Simulation summary

At the scalar-relativistic LDA level, an isolated system of one neutral vanadium atom and one neutral ruthenium atom (lowest electronic state found, classical scattering by the repulsive part of the potential, by centre-of-mass energy) (remark: not checked against measurements) shows an elastic momentum-transfer cross section Q$_{m}$ at 100 eV of 3.48 Å², an elastic momentum-transfer cross section Q$_{m}$ at 300 eV of 2.31 Å², an elastic momentum-transfer cross section Q$_{m}$ at 1000 eV of 1.34 Å² and an elastic momentum-transfer cross section Q$_{m}$ at 3000 eV of 0.694 Å².
According to rev-vdW-DF2, the RuO$_{4}$ adsorbate on the aluminum-terminated (100) face of RuAl already covered by 14.9 additional aluminum atoms per square nanometer (1.07 nm² cell) (remark: this method missed its lab check on clean surfaces; the surface itself rearranges; an adsorbed state may be short-lived; it may split as it lands; the layer is metastable) has an E$_{ad}$ (negative = bound) of -9.84 eV and a weakening of adsorption relative to the clean surface (positive if weaker) of -1.96 eV.
At the DD-PBE0 level, amorphous In$_{2}$O$_{3}$ containing an H_i defect (180-atom sample no. 7) (remark: a learned potential made the glass; not checked against measurements; corrected for the glass's own relaxation) shows a (+1/-1) transition level below the conduction band minimum (most stable site for each charge state, hydride only for charge -1) of -1.10 eV and an E$_{CBM}$ − ε(+1/-1), each charge state in its own ground-state site of -0.63 eV.
According to optB88-vdW//rev-vdW-DF2, Ti(CH3CH(CH3)O)4 adsorbed on N/Ti-terminated TiN(100) (remark: the same calculation in rev-vdW-DF2 missed its lab check) has an E$_{ad}$ (negative = bound) of -4.37 eV and a formation energy ΔE$_{f}$ with respect to solid titanium and gaseous CH$_{4}$, H$_{2}$O and H$_{2}$ of -0.58 eV.
According to PBE0-D3(BJ), gaseous SiH3OC(CF3)(CHC(CF3)(O)) has a permanent electric dipole moment of 0.82 D, a HOMO energy of -8.46 eV, a calculated HOMO–LUMO energy gap of 5.50 eV, a zero-point energy, E$_{ZPE}$ of 244.7 kJ mol⁻¹ and a standard molar entropy S°_m(298 K) of 498 J/(mol K).
At the HSE06 hybrid DFT level, interstitial W in ferroelectric orthorhombic HfO$_{2}$ shows a shortest W–O bond length, q = 0 of 2.08 Å.
According to r2SCAN ΔSCF, the complex formed by a S-for-O substitution and interstitial F in quartz (SiO$_{2}$) (space group P3$_{2}$21, #154) (charge +1, atom: Si with 3 O at 1.58 to 1.59 Å and 1 S at 2.23 Å, 2.2 Å from the defect) (remark: such values missed their lab check; the frozen core may make Si's shifts 10 to 20% too large) has a Si 2p core-level shift relative to the perfect crystal of 1.21 eV, an initial-state component of the silicon 2p XPS chemical shift, referenced to the defect-free host of 1.60 eV and a screening contribution to the Si 2p binding-energy shift with respect to the pristine crystal of -0.39 eV.
At the rev-vdW-DF2 level, Al(CH$_{3}$CH(CH$_{2}$)CH$_{3}$)2F adsorbed on the Al/Rh-terminated RhAl(110) surface (remark: this method missed its lab check on binding energies) shows an adsorption free energy in the harmonic approximation at 200 °C and 10 Pa of -0.65 eV, an adsorption free energy in the harmonic approximation at 300 °C and 10 Pa of -0.34 eV and an adsorption free energy in the harmonic approximation at 400 °C and 10 Pa of -0.03 eV.
According to r2SCAN meta-GGA, Be-doped monoclinic Hf$_{0.5}$Zr$_{0.5}$O$_{2}$ (P21/c) with Be on 3.12% of cation sites and charge-compensating vacancies on 1.56% of O sites (clamped to the polar phase's (111) plane at 0% biaxial strain, in its own lowest orientation, one quasi-random Zr16Hf15BeO63 cell) (remark: not checked against measurements; the monoclinic phase is strongly distorted) has a mean static dielectric constant at fixed strain of 26.5, a clamped out-of-plane static permittivity, long axis ≈55° and twofold axis ≈55° from the film normal, normal within its acute angle of 22.6, a direction-averaged optical permittivity of 4.62, a smallest principal component of the clamped static dielectric tensor of 16.8, a middle eigenvalue of the static dielectric tensor at fixed strain of 24.3 and a highest principal static k value at fixed strain of 38.6.
At the ωB97M-V/SMD//B3LYP-D4 level, the aqueous cleavage of the Si-O bond of Si(CH3)3-OSi(OH)3 (a cluster model of a silylated oxide or low-k film) by H2O2 (keeping its O-O bond) (3 further explicit waters, etchant at 1 mol/L, associative path) (remark: this method missed its lab check; the change with temperature is unreliable) shows a Gibbs free energy barrier at 80 °C (largest rise from the reactants or any preceding minimum) of 148.6 kJ mol⁻¹ and a lg(k/s⁻¹) per bond from Eyring theory at 80 °C and c(etchant) = 1 mol/L of -9.1.
At the r2SCAN+rVV10 level, the etch step *RuO3 + *Cl → RuO3Cl(g) (the Ru is an adatom, and takes Cl from the terrace) on Ru(0001) with 6.0 Cl per nm² on its terrace (1.01 nm² cell) (remark: not checked against measurements) shows a reaction energy to the most stable adsorbed product state found of 0.43 eV.
At the B2GP-PLYP-D3(BJ)//ωB97X-D3(BJ) level, the gas-phase dissociative ionization e⁻ + Hf(NH2)(NMe2)2 → Hf(NMe2)2 + NH2⁺ + 2 e⁻ (remark: not checked against measurements) shows a thermochemical onset at 0 K of 15.34 eV.
According to rev-vdW-DF2 with HSE06 band edges, a Se-for-O substitution in B-Ta$_{2}$O$_{5}$ (space group C2/c, #15) (on the 8f site with 2 Ta neighbours at a mean 1.92 Å, with the pure elements as reservoirs) (remark: not checked against measurements) has a formation energy with the Fermi level at midgap of 4.88 eV and a most stable charge state with the Fermi level at midgap of 4 e.
According to DFT (PBEsol), a Ru-vacancy complex in face-centered cubic Au (in the lowest form on its migration path) has a solute local moment of 0.0 μB and a defect-induced magnetic moment change ΔM of 0.0 μB.
According to r2SCAN meta-GGA, an O atom (neighbours Zn at 1.91 Å (which has 4 O), Zn at 1.93 Å (4 O), In at 2.03 Å (4 O); 2.35 Å from the defect) at interstitial H (charge 0; as H on metal; nearest metals Zn at 1.8 Å, Zn at 1.8 Å, In at 3.0 Å, In at 3.1 Å and Zn at 3.2 Å) in amorphous In-Zn oxide (In:Zn = 1:2) (remark: a learned potential made the glass; the structure isn't a minimum in HSE06; this form is never the stable one in HSE06) has a ¹⁷O a$_{iso}$ of -50.7 MHz, an oxygen-17 principal hyperfine parameter A of smallest magnitude of -32.2 MHz, an oxygen-17 principal hyperfine parameter A of intermediate magnitude of -32.5 MHz and a principal ¹⁷O HFCC (largest in magnitude) of -87.3 MHz.
At the rev-vdW-DF2 level, the fragmentation of surface-bound COH into surface-bound OH and a carbon adatom on the silicon-terminated (011) face of MnP-type RhSi (axes chosen so that b < a < c) (remark: not checked against measurements) shows a ΔE of reaction with adsorbates at infinite separation of -0.88 eV.
According to r2SCAN+rVV10, a C atom (bonded to 3 H and C; one of 3 alike) of intact adsorbed dicobalt hexacarbonyl tert-butylacetylene on Ir(111), with a quarter layer of O in fcc hollows (2×2) (coverage 0.98 per nm²) (remark: at best metastable, as a reacted form is lower) has a C–H bond length of 1.09 Å, a d_C-C of 1.54 Å and a height above the topmost non-hydrogen atom of the adsorbate-free surface of 2.5 Å.
According to PBEsol on r2SCAN geometries, interstitial F (2.5 Å into the amorphous HfO2 from the electrode's outer plane; nearest its centre are F at 0.0 Å, Hf at 2.1 Å and Hf at 2.1 Å) in a stack of amorphous HfO2 between TiN(001) electrodes with 5.2 more O per nm² (remark: atoms' shifts narrowly missed their lab check; one small model of the interface; the stack has a lower, rebuilt form; includes a wider rearrangement of the stack; atoms move off their sites) has an initial-state Hf 4f BE shift due to the defect for the atom with the lower of 2 distinct values 2.1 Å from its center of -0.36 eV, a change in Hf 4f binding energy on introducing the defect (initial-state model, single atom, higher in value of 2 kinds of site 2.1 Å from the defect centre) of 0.01 eV, a defect-induced initial-state ΔE$_{B}$(O 1s) for one atom at a distance of 2.4 Å from the defect center of -0.40 eV, a defect-induced initial-state ΔE$_{B}$(O 1s) for one atom at a distance of 2.5 Å from the defect center of -0.05 eV, a defect-induced initial-state ΔE$_{B}$(O 1s) for one atom at a distance of 2.7 Å from the defect center of -0.04 eV and a defect-induced initial-state ΔE$_{B}$(Ti 2p) for one atom at a distance of 2.7 Å from the defect center of -0.22 eV.
According to DFT-LDA, wz-ZnO with In and compensating vacancies on 12.5% and 6.25% of the cation lattice sites, respectively (stress-free, one quasi-random Zn39In6O48 cell, single domain) (remark: not checked against measurements; the gap is narrow, which makes responses unsure) has a piezoelectric tensor component e$_{33}$ of 1.42 C/m², a piezoelectric tensor component e$_{31}$ of -0.47 C/m², a piezoelectric tensor component e$_{15}$ of -0.41 C/m² and an effective thin-film piezoelectric coefficient e$_{31}$,f of -1.27 C/m².
At the transition-state theory on optB88-vdW//r2SCAN+rVV10 level, MoF6 adsorbed on a full inhibitor layer of (dimethylamino)trimethylsilane (bound by SiMe3(NMe2) + H* → SiC3H9* + C2H7N; 2.7 per nm²) on a-Al$_{2}$O$_{3}$ with an OH site density of 7.2 sites/nm² (1.11 nm² cell, gas at 10 Pa) (remark: not checked against measurements; one patch of a glass that a learned potential made; the slab has a lower form; with estimated vibrations) shows a log₁₀ of the equilibrium fractional surface coverage of the undissociated molecule at 400 °C, reactions excluded of -7.5.
According to r2SCAN+rVV10, Li adatom on free-standing graphene with a tetravacancy (one C and its three nearest neighbours removed) (where it lands, in a periodic sheet of 68 atoms) has a work function on the adatom side of the sheet of 4.54 eV.
At the r2SCAN+rVV10 level, (cyclopentadienyl)tris(dimethylamido)hafnium adsorbed on a full inhibitor layer of 1,3-dimethylimidazol-2-ylidene (bound by IMe → C5H7N2* + ½ H2; 3.4 per nm²), less one molecule per cell, on clean W(110) (1.48 nm² cell) shows a shortest H–W distance between the molecule and the surface (H in the molecule, W in the surface) of 2.80 Å, a height of the precursor Hf atom above the topmost heavy atom of the undisturbed layer of 1.3 Å and a net molecular charge in the adsorbed state (Bader partitioning) of -0.07 e.
At the optB88-vdW//rev-vdW-DF2 level, Al(CH3)3 adsorbed on Al/Ni-terminated NiAl(110) precovered with 0.6 iPr-amd per nm² (1.64 nm² cell, iPr-amd: N,N'-diisopropylacetamidinate) (remark: the same calculation in rev-vdW-DF2 missed its lab check on clean surfaces) shows an E$_{ad}$ (negative = bound) of -1.03 eV.
According to r2SCAN meta-GGA, a Zn atom (bonded to 4 O; 3.48 Å from the defect) at an O vacancy holding one H (charge +1; as H on metal; the missing O was bonded to 1 In and 2 Ga; nearest metals Ga at 2.0 Å, In at 2.0 Å, Ga at 2.4 Å, Ga at 3.5 Å and Zn at 3.5 Å) in amorphous In-Ga-Zn oxide (In:Ga:Zn = 2:3:1) (remark: not checked against measurements; a learned potential made the glass; without the cell's charged background, about 0.2 eV higher per unit of positive charge; with the core hole its sign may differ) has a Zn 1s XPS binding energy shift (initial-state approximation) referenced to the mean of all Zn sites in the defect-free film of -0.26 eV and an initial-state Zn 1s core-level shift (CLS) from the same atom's binding energy in the pristine structure of 0.04 eV.
At the ωB97M-V//ωB97X-D3(BJ) level, F loss from SiF$_{2}$Br$_{2}$⁺ to give SiFBr$_{2}$⁺ in the gas phase (remark: not checked against measurements) shows a 0 K dissociation energy of 3.55 eV.
At the HSE06+rVV10 on r2SCAN+rVV10 geometries level, single Hf atom on suspended 1H-MoS$_{2}$ monolayer with a 21.8° 5-7 tilt grain boundary having S-S bonds (remark: the same calculation in r2SCAN+rVV10 missed its lab check) shows a binding strength at the deepest site, measured from the isolated atom (positive if bound) of 9.00 eV and an energy at the most stable site relative to an adatom on the pristine sheet of -6.37 eV.
At the HSE06 on r2SCAN geometries level, an O atom (bonded to 1 In and 2 Zn; to 1 In and 3 Zn without the defect; 2.95 Å from the defect) at an O vacancy (charge 0; the missing O was bonded to 3 In and 1 Zn; nearest metals In at 1.9 Å, In at 2.2 Å, Zn at 2.3 Å, In at 2.3 Å and Zn at 3.2 Å) in In-Ga-Zn oxide (amorphous, 4:2:3 metal atomic ratio) (remark: such values missed their lab check; a learned potential made the glass; it may ionize in a larger cell) shows a ¹⁷O QCC (C_Q) of 4.41 MHz.
At the PBE0-D3(BJ)//ωB97X-D3(BJ) level, the gas-phase dissociation GeHI2 → GeI2 + H (remark: not checked against measurements) shows a BDE(0 K) of 1.48 eV.
At the rev-vdW-DF2//r2SCAN+rVV10 level, the reaction Ni* + CH3CN(g) → Ni(CH3CN)* at a top Ni atom (originally bonded to 5 Cl) on NiCl$_{2}$ (10$\bar{1}$4) surface (1.44 nm² cell) (remark: not checked against measurements) shows a ΔE of ligand uptake of -0.80 eV.
According to RPBE//rev-vdW-DF2, the reaction Ta(NH2)F5* → Ta(HF)(NH)F4* on N-terminated ε-TaN(10-11) (remark: a bond is so stretched that an adsorbate may be little more than its pieces; the barrier may be far too high, as the path may not begin at the reactant's lowest pose; only an estimate, as no saddle converged) has an activation energy (E$_{a}$) relative to the adsorbed reactant state of 0.96 eV.
At the r2SCAN meta-GGA level, a free-standing (101) slab, 0.79 nm thick, of TiAl$_{3}$ (space group I4/mmm, #139) (D022 structure, 9 atomic layers, both faces Al-terminated and cut 0.87 Å above the next Al layer, 300 K, current along [1-1-1]) (remark: not checked against measurements) shows a G$_{ball}$/W (ΔE$_{F}$ = -0.2 eV) of 5.11 G₀/nm, a G$_{ball}$/W (ΔE$_{F}$ = -0.1 eV) of 4.47 G₀/nm, a G$_{ball}$/W (ΔE$_{F}$ = +0.1 eV) of 3.72 G₀/nm and a G$_{ball}$/W (ΔE$_{F}$ = +0.2 eV) of 2.73 G₀/nm.
According to r2SCAN+rVV10, Sr:ZrO$_{2}$ in the antipolar Pbca phase, 3.12 cation% Sr, with compensating V_O on 1.56% of O sites (clamped to the polar phase's (001) plane at +3% biaxial strain, in its own lowest orientation, one quasi-random Zr31SrO63 cell) (remark: not checked against measurements) has a relative energy with respect to the ferroelectric Pca2_1 film of -31.4 meV per formula unit.